DFT results

first transition state in the aqueous cleavage of the Si-N bond of Si(NHSiH3)(OH)2-NHSiH3 (a cluster model of silicon nitride) by two HF, 3 further explicit waters, etchant at 1 mol/L, its parts already together, associative path; at this point: Si-F forms / B3LYP-D4/C-PCM / distance between the central Si and the leaving N 1.697 Å / imaginary-mode frequency ν_i (magnitude) 140 cm-1 / length of the forming Si–F bond 2.285 Å / ∠(forming bond, bond to LG) 82 °